First-principles data

Task: estimate the r²SCAN result for an In atom (with a share of the trapped electrons; neighbours O at 2.15, 2.17, 2.18 and 2.52 Å; nearest metal In at 2.77 Å; 2.07 Å from the defect) at an O vacancy holding one H (charge -1; as H on metal; the missing O was bonded to 2 In and 1 Ga; nearest metals In at 1.4 Å, In at 2.1 Å, Ga at 2.7 Å, Ga at 3.2 Å and Zn at 3.2 Å) in low-density amorphous structure of InGaZnO4 at 5.53 grams per cubic centimetre (remark: not checked against measurements; a learned potential made the glass; it may ionize in a larger cell; metals trap two of the electrons, and in HSE06 such forms are almost never as stable as charge +1; without the cell's charged background, about 0.2 eV higher per unit of positive charge; with the core hole its sign may differ).
Answer: initial-state In 1s core-level binding energy shift relative to the In average in the defect-free film 0.08 eV and defect-induced initial-state shift in the In 1s binding energy of the same atom -0.19 eV